Computed values

AgAu2 [P-3m1]; DFT (PBEsol); heat of formation -0.03 eV per atom
Sn4Ni3 [C2/m]; DFT (PBEsol); heat of formation -0.28 eV per atom; vs expt.: formation enthalpy = -168 kJ/mol (298 K)
Pb2ZrTiO6 [P4/mmm]; SevenNet-l3i5 (machine-learned potential); heat of formation -2.32 eV per atom
Al2SbAs [P-4m2]; DFT (PBE) (remark: doubtful: it includes the strain energy of another functional's geometry); heat of formation -0.30 eV per atom